Calculations on the magnesium nickel boride MgNi₃B (space group Pm-3m) with DFT (r2SCAN) yield a Ni 3d contribution to N(E_F) in states per eV per Ni atom of 0.72 and a B 2p contribution to N(E_F) in states per eV per B atom of 0.42.

Calculations on intermetallic Fe₄IrGa (space group P4/mmm) with DFT (r2SCAN) yield a Fe 3d contribution to N(E_F) in states per eV per Fe atom of 0.47, an Ir 5d contribution to N(E_F) in states per eV per Ir atom of 0.39, a Ga 4s contribution to N(E_F) in states per eV per Ga atom of 0.037 and a Ga 4p contribution to N(E_F) in states per eV per Ga atom of 0.18.

Calculations on Zr2AsP (space group P63/mmc) with DFT (r2SCAN) yield a Zr 4d contribution to N(E_F) in states per eV per Zr atom of 0.47, an As 4s contribution to N(E_F) in states per eV per As atom of 0.005, an As 4p contribution to N(E_F) in states per eV per As atom of 0.044 and a P 3p contribution to N(E_F) in states per eV per P atom of 0.030.

With r²SCAN+rVV10, we obtain for LaY4Se6 (space group Cmcm) a La 5d contribution to N(E_F) in states per eV per La atom of 0.25, a La 4f contribution to N(E_F) in states per eV per La atom of 0.12, an Y 4d contribution to N(E_F) in states per eV per Y atom of 0.68 and a Se 4p contribution to N(E_F) in states per eV per Se atom of 0.056.

With DFT (r2SCAN), we obtain for Sc11Ge10 (space group I4/mmm) a Sc 3d contribution to N(E_F) in states per eV per Sc atom of 0.78, a Ge 4s contribution to N(E_F) in states per eV per Ge atom of 0.011 and a Ge 4p contribution to N(E_F) in states per eV per Ge atom of 0.14.

With DFT (r2SCAN), we obtain for Ti₆O₂N (space group P-31m) a Ti 3d contribution to N(E_F) in states per eV per Ti atom of 0.89, an O 2p contribution to N(E_F) in states per eV per O atom of 0.065 and a N 2p contribution to N(E_F) in states per eV per N atom of 0.080.

With DFT (r2SCAN), we obtain for intermetallic HfTiMnRh (space group P4mm) a Hf 5d contribution to N(E_F) in states per eV per Hf atom of 0.14, a Ti 3d contribution to N(E_F) in states per eV per Ti atom of 0.17, a Mn 3d contribution to N(E_F) in states per eV per Mn atom of 0.12 and a Rh 4d contribution to N(E_F) in states per eV per Rh atom of 0.19.

Calculations on intermetallic Pd₃PtCu₂ (space group Cmmm) with DFT (r2SCAN) yield a Pd 4d contribution to N(E_F) in states per eV per Pd atom of 1.13, a Pt 5d contribution to N(E_F) in states per eV per Pt atom of 1.42 and a Cu 3d contribution to N(E_F) in states per eV per Cu atom of 0.34.